Calculated properties

TaMo$_{7}$ in P4/mmm, tetragonal by vdW-DF-cx -> electronic density of states near the Fermi level (within about 0.2 eV) 0.534 states/eV per atom